[r2SCAN meta-GGA] Hf2TiNiPd3As4 in Pm: 4d orbital population per Pd atom (occupied states) = 9.2, centroid of the occupied Pd 4d PDOS (EF = 0) = -3.85 eV, 4s orbital population per As atom (occupied states) = 1.5, centroid of the occupied As 4s PDOS (EF = 0) = -12.24 eV, 4p orbital population per As atom (occupied states) = 3.8, centroid of the occupied As 4p PDOS (EF = 0) = -4.34 eV
[r2SCAN+U] MgNiMnO9P2 in Pnma: 3d orbital population per Ni atom (occupied states) = 8.2, Ni 3d-band center vs. VBM (occupied states) = -2.38 eV, 3d orbital population per Mn atom (occupied states) = 4.8, Mn 3d-band center vs. VBM (occupied states) = -4.30 eV, 3p orbital population per P atom (occupied states) = 1.0, P 3p-band center vs. VBM (occupied states) = -6.06 eV
[r2SCAN+rVV10] LaTl3Sb2Te6 in C2/m: 6s orbital population per Tl atom (occupied states) = 1.9, Tl 6s-band center vs. VBM (occupied states) = -4.92 eV, 6p orbital population per Tl atom (occupied states) = 1.1, 5d orbital population per La atom (occupied states) = 1.8, 4f orbital population per La atom (occupied states) = 0.2, La 4f-band center vs. VBM (occupied states) = -1.32 eV
[r2SCAN meta-GGA] GaCo5S8 in F-43m: 3d orbital population per Co atom (occupied states) = 7.7, Co 3d-band center vs. VBM (occupied states) = -2.30 eV, 4s orbital population per Ga atom (occupied states) = 1.0, Ga 4s-band center vs. VBM (occupied states) = -8.98 eV, 4p orbital population per Ga atom (occupied states) = 1.7, 3p orbital population per S atom (occupied states) = 4.6
[r2SCAN+rVV10] K8P2Po in Immm: 3p orbital population per K atom (occupied states) = 6.0, K 3p-band center vs. VBM (occupied states) = -14.93 eV, 3p orbital population per P atom (occupied states) = 4.8, P 3p-band center vs. VBM (occupied states) = -0.30 eV, 6p orbital population per Po atom (occupied states) = 5.3, Po 6p-band center vs. VBM (occupied states) = -2.14 eV
[r2SCAN meta-GGA] MgRh2Ge in Fm-3m: 4d orbital population per Rh atom (occupied states) = 8.6, centroid of the occupied Rh 4d PDOS (EF = 0) = -3.24 eV, 4s orbital population per Ge atom (occupied states) = 1.4, centroid of the occupied Ge 4s PDOS (EF = 0) = -10.37 eV, 4p orbital population per Ge atom (occupied states) = 3.0, centroid of the occupied Ge 4p PDOS (EF = 0) = -5.00 eV
[r2SCAN meta-GGA] CaSeO3 in P2_1/m: 4p orbital population per Se atom (occupied states) = 2.1, Se 4p-band center vs. VBM (occupied states) = -5.02 eV, 2p orbital population per O atom (occupied states) = 5.0, O 2p-band center vs. VBM (occupied states) = -2.72 eV
[r2SCAN meta-GGA] Ir4Sc11 in Fm-3m: 3d orbital population per Sc atom (occupied states) = 1.9, centroid of the occupied Sc 3d PDOS (EF = 0) = -1.85 eV, 5d orbital population per Ir atom (occupied states) = 8.1, centroid of the occupied Ir 5d PDOS (EF = 0) = -3.00 eV
[r2SCAN meta-GGA] Zn2Cu2Pd in Immm: 4d orbital population per Pd atom (occupied states) = 9.5, centroid of the occupied Pd 4d PDOS (EF = 0) = -3.11 eV, 3d orbital population per Cu atom (occupied states) = 9.8, centroid of the occupied Cu 3d PDOS (EF = 0) = -3.07 eV, 3d orbital population per Zn atom (occupied states) = 10, centroid of the occupied Zn 3d PDOS (EF = 0) = -7.60 eV
[r2SCAN meta-GGA] Y3BiO6 in Cmc21: 4d orbital population per Y atom (occupied states) = 1.2, Y 4d-band center vs. VBM (occupied states) = -3.23 eV, 6s orbital population per Bi atom (occupied states) = 1.7, Bi 6s-band center vs. VBM (occupied states) = -8.49 eV, 6p orbital population per Bi atom (occupied states) = 1.4, Bi 6p-band center vs. VBM (occupied states) = -4.23 eV
[r2SCAN meta-GGA] NiAuGe2 in P-3m1: 4p orbital population per Ge atom (occupied states) = 2.8, centroid of the occupied Ge 4p PDOS (EF = 0) = -3.84 eV
[r2SCAN meta-GGA] CaKH3 in Pnma: 3p orbital population per K atom (occupied states) = 6.0, K 3p-band center vs. VBM (occupied states) = -12.41 eV, 1s orbital population per H atom (occupied states) = 1.6, H 1s-band center vs. VBM (occupied states) = -0.36 eV